DFT results

With revPBE, we obtain for ordered Mg$_{0.5}$Zn$_{0.5}$O (P4/mmm, No. 123) a mixing enthalpy with respect to Fm$\bar{3}$m MgO and Fm$\bar{3}$m ZnO of -5.777 meV per atom.
Calculations on ordered Mg$_{0.75}$Zn$_{0.25}$O (Pm$\bar{3}$m, No. 221) with PET-OMat-S (machine-learned potential) yield a mixing enthalpy with respect to Fm$\bar{3}$m MgO and Fm$\bar{3}$m ZnO of -5.332 meV per atom.
With PBE+D3(BJ), we obtain for ordered Mg$_{0.25}$Zn$_{0.75}$O (Pm$\bar{3}$m, No. 221) (remark: doubtful: it includes the strain energy of another functional's geometry) a mixing enthalpy with respect to Fm$\bar{3}$m MgO and Fm$\bar{3}$m ZnO of -3.514 meV per atom.